First-principles data

Formula; Symmetry; Case; Theory; Remark; Surface energy σ [J m-2]
PbHfO4; P2/c; (120) surface; r2SCAN+rVV10; -; 1.5
Na3TaI2F6; P-3; (0001) surface; r2SCAN+rVV10; -; 0.3
CsYZn2Se4(001) slab; C2/m, #12; alternative slab cut; r2SCAN+rVV10; may be polar; 0.6
YThBi4(001) slab; P4mm, #99; -; r2SCAN+rVV10; -; 0.6
orthorhombic CaZrO3; Pnma; (001) surface; r2SCAN+rVV10; -; 1.5
RhPb2(110) slab; I4/mcm, #140; -; GGA-PBE; -; 0.4
Pt2CuAl(110) slab; Fm-3m, #225; -; r²SCAN; -; 1.5
CsAl7(0001) slab; R-3m, #166; -; GGA-PBE; -; 0.4